HSE06 on r2SCAN geometries run on amorphous InGaZnO4 cooled from the melt at 270 K/ps, O atom (bonded to 2 In and 1 Ga; 3.26 Å from the defect) at an O vacancy holding one H (charge +1; as H on metal; the missing O was bonded to 2 In and 2 Zn; nearest metals Zn at 1.7 Å, Zn at 2.0 Å, In at 2.1 Å, In at 3.0 Å and In at 3.5 Å) (remark: such values missed their lab check; a learned potential made the glass) finished: quadrupole coupling C_Q of ¹⁷O = 5.02 MHz
r2SCAN run on amorphous In-Zn oxide (In:Zn = 1:5), O atom (bonded to 1 In and 3 Zn; 3.62 Å from the defect) at interstitial H (charge +1; as a hydroxyl; nearest metals Zn at 2.5 Å, Zn at 2.5 Å, Zn at 2.6 Å, Zn at 2.7 Å and Zn at 2.8 Å) (remark: such values missed their lab check; a learned potential made the glass; includes a lasting rearrangement of the glass) finished: quadrupole coupling C_Q of ¹⁷O = -1.55 MHz, field-gradient asymmetry η = 0.68
r2SCAN run on a-InGaZnO (In:Ga:Zn = 1:3:2), O atom (bonded to 1 Ga and 3 Zn; 3.45 Å from the defect) at an O vacancy holding one H (charge +1; as H on metal; the missing O was bonded to 1 In, 1 Ga and 2 Zn; nearest metals Ga at 1.8 Å, Zn at 1.9 Å, In at 2.4 Å, Zn at 2.6 Å and Ga at 3.6 Å) (remark: such values missed their lab check; a learned potential made the glass) finished: quadrupole coupling C_Q of ¹⁷O = -2.84 MHz, field-gradient asymmetry η = 0.58
r2SCAN run on amorphous In-Ga oxide (In:Ga = 3:1), O atom (bonded to 1 In and 2 Ga; to 2 In and 2 Ga without the defect; 2.77 Å from the defect) at an O vacancy holding two H (charge +2; as one H on metal and a hydroxyl; the missing O was bonded to 1 In and 2 Ga; nearest metals In at 1.8 Å, Ga at 1.8 Å, Ga at 2.7 Å, Ga at 2.9 Å and Ga at 3.5 Å) (remark: such values missed their lab check; a learned potential made the glass; the sign means little, as η is near 1) finished: quadrupole coupling C_Q of ¹⁷O = 5.06 MHz, field-gradient asymmetry η = 0.97